Calculated properties

With rev-vdW-DF2, we obtain for the band of the bend of OH bonded to Si (mixed with the Si-O stretch of OH bonded to Si; the 3rd highest in wavenumber of 3 such; 2 modes per cell) at the reacting site after the step O-H* + Si(nPr)(OMe)3 → O-Si(OMe)3* + C3H8 on low-cristobalite SiO₂(101) (single-silanol coverage: 4.9 nm⁻²) (simulation cell of 1.6 nm²) (remark: such values missed their lab check in r2SCAN+rVV10; the product may have lower forms) a harmonic wavenumber (intensity-weighted mean) of 890 cm-1.